Computed values

HSE run on cubic boron monoarsenide, interstitial N, q = +1 (remark: from a small supercell, whose images affect the defect strongly; rough, as an atom is too loosely held to be harmonic) finished: spring constant for stretching between nitrogen and the closest boron atom = 36.6 eV/Å², N–As stretching force constant for the 2 nearest As neighbors = 12.7 eV/Å²